| Formula | Symmetry | Case | Method | Lowest zone-center optical phonon frequency (negative if imaginary) [cm-1] |
|---|---|---|---|---|
| rhombohedral AlGa<sub>3</sub>In<sub>3</sub>Sb<sub>7</sub> | R3m, #160 | - | SevenNet-l3i5 (machine-learned potential) | 18.39 |
| tetragonal Al<sub>4</sub>Ru<sub>2</sub>Ti<sub>3</sub>Sc<sub>3</sub> | I4/mmm, #139 | - | DFT-HSE06 | 125.7 |
| rhombohedral RbCO<sub>3</sub> | R-3c, #167 | - | DFT-PBEsol | 39.81 |
| cubic Ni<sub>4</sub>RhTa | F-43m, #216 | +1.5% biaxial strain in the (001) plane | SevenNet-0 (machine-learned potential) | -39.51 |